First-principles data

| crystal | symmetry | system | functional | remark | result |
|---|---|---|---|---|---|
| C on Ga's site with added H near the interface of Al2O3 on GaN(0001) | - | 3.3 Å into the GaN from interface 1, the Ga face, (0001), of GaN against Al2O3 | HSE06 | one site in one model; the passivant doesn't stay bonded at the defect; this method missed its lab check | C-13 A_iso for the atom with the most unpaired spin in the +1 charge state 203.7 MHz |
| a-InGaZnO (In:Ga:Zn = 3:1:1) | - | O atom (bonded to 2 In, 1 Ga and 1 Zn; 2.94 Å from the defect) at an O vacancy holding one H (charge -1; as H on metal; the missing O was bonded to 2 In and 2 Zn; nearest metals Zn at 1.7 Å, Zn at 1.9 Å, In at 2.4 Å, Zn at 2.5 Å and Ga at 3.2 Å) | r2SCAN | not checked against measurements; a learned potential made the glass; it may ionize in a larger cell; metals trap two of the electrons, and in HSE06 such forms are almost never as stable as charge +1; includes a lasting rearrangement of the glass; without the cell's charged background, about 0.2 eV higher per unit of positive charge; with the core hole its sign may differ | O 1s XPS binding energy shift (initial-state approximation) referenced to the mean of all O sites in the defect-free film 0.60 eV; ΔE_B(O 1s, initial state) with respect to the same site in the defect-free cell 0.38 eV |
| β-Ga2O3 | - | Be substitutional on Ga neighboring a Ca substitutional on Ga (Be_Ga–Ca_Ga), in its lowest form at each charge | HSE06 | the supercell may bias an open shell's anisotropy; not checked against measurements | defect level E(0/-1) − E_v, hydrostatic strain with ΔV/V₀ = -1.5% 1.530 eV; defect level E(0/-1) − E_v, hydrostatic strain with ΔV/V₀ = +1.5% 1.623 eV; ε(0/-1) − E_VBM at -2% biaxial (001) strain 1.429 eV; ε(0/-1) − E_VBM at +2% biaxial (001) strain 1.658 eV; Fermi level above E_V at which the stable charge state changes between 0 and -1, at -1% strain under uniaxial stress along [100] 1.536 eV; Fermi level above E_V at which the stable charge state changes between 0 and -1, at +1% strain under uniaxial stress along [100] 1.617 eV |
| Si | - | substitutional N atom neighboring an O interstitial defect (N_Si–O_i), net spin 1 μB at charge 0 and 0 μB at charge -1 | HSE06 | such energies were too low in their lab check | Franck-Condon photoionization energy for electron release from charge -1 0.47 eV; classical (Franck-Condon) emission energy for radiative hole capture at charge -1 0.67 eV |
| alpha-SnO | P4/nmm | interstitial H next to interstitial H, charge +2, C1 symmetry, local vibrational mode: the highest of 6, mainly a stretch of O-H | HSE06 at r²SCAN's lattice | the structure may be metastable in r2SCAN | harmonic vibrational frequency 3491 cm-1 |
| AlCTi2 | P63/mmc | N interstitial defect (N_i), under 1 bar each of NH3 and H2, if no compound forms | r²SCAN+rVV10 on rescaled r²SCAN geometries | not checked against measurements; beyond the dilute limit, so only a formal value | log10 of the nitrogen solubility (atoms per host atom) at 100 °C 13.1; log10 of the nitrogen solubility (atoms per host atom) at 400 °C 7.5; log10 of the nitrogen solubility (atoms per host atom) at 800 °C 5.2 |
| single tantalum adatom at the B-type step edge, with its triangular microfacet, on zinc (0001) | - | - | r²SCAN+rVV10 | this method missed its lab check on metal adatoms; probably depends on the cell's size; one such structure, met by chance | adsorption energy from the free atom, once it has entered or rearranged the surface -6.382 eV |
| alpha-BW | - | - | r2SCAN | not checked against measurements | e-ph coupling constant 0.465; λ_tr along the a axis 0.529; transport EPC constant λ_tr (c axis) 0.447; ω_ln (log-averaged phonon frequency) 24.6 meV |